First-principles data

crystal, space group, case, theory, remark, result
(2×2) oxygen-covered Ru(0001) surface (¼ ML in threefold hcp sites), -, "reaction SiMe3(NMe2) → C5H14NSi* + H* (by C-H scission, on the surface's metal atoms; SiMe3(NMe2) = (dimethylamino)trimethylsilane), 1.01 nm² surface unit cell, gas-phase pressure of 10 Pa", transition-state theory on optB88-vdW//r2SCAN+rVV10, r2SCAN+rVV10 missed its lab check on sticking probabilities; assumes that the H is carried off, "log10 of the net rate per site in s⁻¹ at 150 °C, ignoring competing reactions 4.4; log10 of the net rate per site in s⁻¹ at 250 °C, ignoring competing reactions 4.3; log10 of the net rate per site in s⁻¹ at 350 °C, ignoring competing reactions 4.2; log10 of the net rate per site in s⁻¹ at 450 °C, ignoring competing reactions 3.8"
CH3C(O)O* + O* → CH2C(O)O* + OH* step on the (0001) surface of Co, -, -, optB88-vdW//rev-vdW-DF2, the same calculation in rev-vdW-DF2 missed its lab check, Ea relative to separately adsorbed reactants 1.40 eV
a-InGaZnO (In:Ga:Zn = 10:1:1), -, "In atom (bonded to 5 O; to 6 O without the defect; 3.89 Å from the defect) at an O vacancy holding two H (charge 0; as two H on metals; the missing O was bonded to 3 In and 1 Zn; nearest metals In at 2.1 Å, In at 2.2 Å, Zn at 2.3 Å, In at 3.1 Å and In at 3.2 Å)", HSE06 on r2SCAN geometries, "such values missed their lab check, which had only other elements; a learned potential made the glass", C_Q(¹¹⁵In) -327 MHz
hydroxylated m-HfO2(-111) with terminal and bridging OH coverages of 2.3 and 2.3 nm⁻², -, "surface Hf atom (bonded to 7 O; 1.8 Å below the adsorbate-free surface's top heavy atom) beside reacted HCOOH (split into CHO2 (on Hf) and H (on O)), θ = 0.76 nm⁻²", PBEsol ΔSCF on r2SCAN+rVV10 geometries, "its lab check passed, but had no case like this; its calibration, in a metal, may not carry over; other products may be lower; less sure for a transition metal in a compound", "Hf 4f7/2 binding energy (referenced to the vacuum level of the adsorbate-free surface, calibrated to one measured line) 21.15 eV"
a-InGaZnO (In:Ga:Zn = 3:1:2), -, "Zn atom (bonded to 4 O at 1.97 to 2.07 Å), defect-free quenched configuration #4", r²SCAN, such values missed their lab check; a learned potential made the glass, ⁶⁷Zn NMR quadrupolar coupling parameter C_Q 27.7 MHz; asymmetry parameter of the nuclear quadrupole interaction 0.33
LiIrIn2, Fm-3m, relaxed using the r2SCAN functional, r2SCAN + SOC + Boltzmann transport with a constant mean free path, the same calculation in r2SCAN missed its lab check, "ordinary Hall effect (OHE) coefficient at 295 K (weak field, negative for electrons) 0.758 ×10⁻¹⁰ m³/C"
a-InGaO (In:Ga = 1:1), -, "O atom (bonded to 1 In and 2 Ga; 3.99 Å from the defect) at an O vacancy (charge 0; the missing O was bonded to 3 In; nearest metals In at 1.8 Å, In at 2.0 Å, In at 2.0 Å, Ga at 3.2 Å and In at 3.6 Å)", r²SCAN, such values missed their lab check; a learned potential made the glass, ¹⁷O quadrupolar coupling constant C_Q 6.14 MHz; asymmetry parameter of the nuclear quadrupole interaction 0.42
substitutional B at the Mo site 5.0 Å below the Si-terminated (112) surface of tetragonal MoSi2, -, B displaced from the lattice site after relaxation, BEEF-vdW on rescaled rev-vdW-DF2 geometries, "the same calculation in rev-vdW-DF2 missed its lab check on pure metals; metastable, as the impurity lies lower away from the site", E_form(B_Mo) with respect to BH3(g) − 3/2 H2(g) and solid Mo 4.34 eV
isolated neutral Br–Br atom pair, -, "lowest electronic state found, head-on collision, vs. center-of-mass energy", scalar-relativistic MP2, not checked against measurements, closest-approach distance at 1 eV 1.828 angstrom; closest-approach distance at 3 eV 1.746 angstrom; closest-approach distance at 10 eV 1.587 angstrom; closest-approach distance at 30 eV 1.378 angstrom; closest-approach distance at 100 eV 1.103 angstrom; closest-approach distance at 300 eV 0.844 angstrom
"monoclinic ZrO2(-111), hydroxylated (4.5 bridging OH per nm²)", -, "reaction O-H* + hexyne → O-(hexyne·H)* (hexyne = 3-hexyne), 1.33 nm² surface unit cell, gas-phase pressure of 10 Pa", transition-state theory on rev-vdW-DF2//r2SCAN+rVV10, "this method missed its lab check on sticking probabilities; a lower path may exist; the product can fall back, so it assumes a further step that takes 1 s", "log10 of the net rate per site in s⁻¹ at 150 °C, ignoring competing reactions -6.7; log10 of the net rate per site in s⁻¹ at 250 °C, ignoring competing reactions -5.8; log10 of the net rate per site in s⁻¹ at 350 °C, ignoring competing reactions -7.0; log10 of the net rate per site in s⁻¹ at 450 °C, ignoring competing reactions -8.1"
"GaN etching by aqueous HF2⁻ plus NH4⁺ (cluster Ga(OH)2(H2O)-NHGa(OH)2(H2O), Ga-N bond broken)", -, "route starting with metal binding of the new group, in 1 M pre-associated etchant with 3 extra explicit solvent waters", LC-ωPBE-D3(BJ)/SMD//B3LYP-D4, "this method missed its lab check; includes the metal's uptake of water; the metal may hold too few waters; forms with a further bridge, which can be much lower, were left out", Gibbs free energy of the product complex relative to the separated reactants at 25 °C -38.9 kJ mol⁻¹
the reaction Zn(acac)* → Zn* + acac* on Ir(111), -, acac: acetylacetonate, rev-vdW-DF2, this method missed its lab check, Ea from the adsorbed reactant 0.64 eV
a-InGaZnO (In:Ga:Zn = 4:2:3), -, "Ga atom (bonded to 4 O; to 5 O without the defect; 2.27 Å from the defect) at an O vacancy (charge +2; the missing O was bonded to 2 In and 2 Ga; nearest metals Ga at 2.3 Å, In at 2.3 Å, Ga at 2.6 Å, In at 2.6 Å and In at 3.4 Å)", r²SCAN, "such values missed their lab check; a learned potential made the glass; the sign means little, as η is near 1", C_Q(⁷¹Ga) 9.7 MHz; asymmetry parameter of the nuclear quadrupole interaction 0.94
a-InGaO (In:Ga = 2:1), -, "O atom (bonded to 1 In and 2 Ga; 2.73 Å from the defect) at an O vacancy holding one H (charge +1; as H on metal; the missing O was bonded to 1 In and 2 Ga; nearest metals Ga at 2.1 Å, Ga at 2.5 Å, In at 3.1 Å, Ga at 3.2 Å and Ga at 3.6 Å)", r²SCAN, "not checked against measurements; a learned potential made the glass; without the cell's charged background, about 0.2 eV higher per unit of positive charge; with the core hole its sign may differ", "O 1s binding energy shift without final-state effects, relative to the O average in the defect-free film 0.32 eV; initial-state oxygen 1s core-electron binding energy minus that of the same atom without the defect 0.25 eV"
oxidation of the Ge–Si bond in the SiGe cluster model Ge(OH)2F-SiH3 by H2O2 in aqueous solution, -, "1 M etchant, +3 explicit H2O, multi-step oxidation", ωB97M-V/SMD//B3LYP-D4, this method missed its lab check, "relative Gibbs energy of the pre-reactive complex (25 °C, separated reactants as zero) 22.0 kJ mol⁻¹; ΔG for forming the first intermediate from the separated reactants at 25 °C, prior to bond cleavage 28.8 kJ mol⁻¹; free energy of the second transition state (Ge–Si bond breaking and hydrogen transfer) with respect to the isolated reactants at 25 °C 35.2 kJ mol⁻¹; Gibbs energy of the second reaction intermediate referenced to the infinitely separated reactants (after bond scission, with no group in its place, 25 °C) -22.3 kJ mol⁻¹; Gibbs energy of the third intermediate relative to the separated reactants (with the bond broken and nothing in its place, 25 °C) -40.7 kJ/mol; Gibbs energy of the fourth transition state relative to the separated reactants (Ge-O forms, O-O breaks and 3 H transfers, 25 °C) 54.8 kJ/mol"
the gas-phase dissociation SiCl2I2 → SiCl2I + I, -, -, PBE0-D3(BJ)//ωB97X-D3(BJ), not checked against measurements, dissociation energy at 0 K 2.95 eV
C substituting for Si close to the interface between SiO2 and 4H-SiC(1-100), -, "4H-SiC region, 5.5 Å from interface no. 1, 4 C in the site's first coordination shell", HSE06, one site in one model; shallow levels aren't counted, stable charge state q for all Fermi levels in the 4H-SiC gap 0.00 e
"Al–Sn pair (neutral atoms, isolated)", -, "lowest electronic state found, head-on collision, vs. center-of-mass energy", scalar-relativistic ωB97M-V, not checked against measurements, closest-approach distance at 1 eV 1.975 angstrom; closest-approach distance at 3 eV 1.836 angstrom; closest-approach distance at 10 eV 1.592 angstrom; closest-approach distance at 30 eV 1.313 angstrom; closest-approach distance at 100 eV 1.018 angstrom; closest-approach distance at 300 eV 0.784 angstrom
a regular Ga-O bond near the interface of amorphous Al2O3 on amorphous In3GaZn2O8, -, "0.4 Å into the amorphous Al2O3 from interface 1, total charge 0, reaction: Ga-O + NH3 → Ga-NH2 + H-O", r2SCAN+rVV10, one path at one site in one model; a doubtful saddle; no saddle lies above both ends; not checked against measurements, "TS energy referenced to the separated reactants, neutral site and gas-phase NH3 1.31 eV"
gas-phase reaction e + AuBr → Au⁺ + Br + 2e, -, -, B2GP-PLYP-D3(BJ)//ωB97X-D3(BJ), not checked against measurements, reaction threshold energy from thermochemistry at 0 K 11.79 eV
the reaction SiFI* → SiF* + I* on Si-terminated NiSi2(111), -, -, harmonic transition-state theory on r2SCAN+rVV10//rev-vdW-DF2, "the same calculation in rev-vdW-DF2 missed its lab check on barriers; no saddle, as the path falls straight to the products", "log₁₀ of the forward rate constant kf (s⁻¹) at 200 °C 13.0; log₁₀ of the forward rate constant kf (s⁻¹) at 300 °C 13.0; log₁₀ of the forward rate constant kf (s⁻¹) at 400 °C 12.9; log₁₀(k_−1/s⁻¹), reverse step, per site with θ = 1 for each reacting adsorbate, T = 300 °C 10.9"
3C-SiC, F-43m, "Mn on Si's site, in its lowest form at each charge", HSE06, not checked against measurements, "formation enthalpy change ΔHf of the defect (q = +1, EF = E_VBM) at -1.5% hydrostatic volumetric strain 25 meV; formation enthalpy change ΔHf of the defect (q = +1, EF = E_VBM) at +1.5% hydrostatic volumetric strain -27 meV; ΔEf at -2% biaxial strain in the (001) plane, lowest-energy defect orientation, q = +1, EF = E_VBM 114 meV; ΔEf at +2% biaxial strain in the (001) plane, lowest-energy defect orientation, q = +1, EF = E_VBM 87 meV; change in defect formation energy at -1% strain under uniaxial stress along [110] for charge state +1, most favorable orientation, Fermi level at the VBM 78 meV; change in defect formation energy at +1% strain under uniaxial stress along [110] for charge state +1, most favorable orientation, Fermi level at the VBM 25 meV"
C-type Y2O3, -, "interstitial nitrogen atom, using elemental reference phases for the atomic chemical potentials", HSE06, a lower state may be missing; the guest may have taken a host atom's site; not checked against measurements, formation energy at the VBM for charge state -3 14.00 eV
a-Si3N4 with 4.3 NH2/nm² and 4.3 NH/nm², -, "reaction N-H* + GeCl4 → N-GeCl3* + HCl, 1.16 nm² surface unit cell, gas-phase pressure of 10 Pa", transition-state theory on optB88-vdW//r2SCAN+rVV10, r2SCAN+rVV10 missed its lab check on sticking probabilities; its edge-sharing tetrahedra may be unusually reactive; one patch of a glass that a learned potential made; the adsorbed by-product has given its proton to another atom; the slab has a lower form, log10(k_−1/s⁻¹) for the reverse step at 250 °C 11.3